Computed values

Q: What does HSE06@PBE give for Zn2SSe (space group P3m1) (-1% uniaxial strain along [0001])?
A: The calculated smallest direct gap is 2.557 eV.

Q: What does LDA give for alpha-SnO (remark: without LO-TO splitting)?
A: The top optical phonon is 469 cm⁻¹.

Task: estimate the r2SCAN result for Na2CoGaO4 (space group C2/m) (+2.4% uniaxial strain along [010]).
Answer: volume 9.9 Å³ per atom

Q: What does PBE+D3(BJ) give for W2In2PC (space group Amm2)?
A: The energy of formation is 0.23 eV per atom.

Task: estimate the r2SCAN result for Bi8Se3Te (space group P3m1).
Answer: density of states within about 0.4 eV of the Fermi level 0.461 states/eV per atom

Task: estimate the MACE-MPA-0 (machine-learned potential) result for WMo4C5 (space group Amm2) (-1.6% biaxial strain in the (001) plane).
Answer: energy relative to the unstrained cell 12.55 meV/atom and mean in-plane stress, positive in tension -12.37 GPa

Task: estimate the LDA result for PtNiSi2 (space group Pmc21) (-1% biaxial strain in the (010) plane).
Answer: density of states within about 0.2 eV of the Fermi level 0.249 states/eV per atom, energy relative to the unstrained cell 2.689 meV/atom and mean in-plane stress, positive in tension -3.160 GPa

Task: estimate the HSE06@PBE result for Na2ZnSiO4 (space group Pc) (-2.4% biaxial strain in the (001) plane).
Answer: calculated smallest direct gap 5.463 eV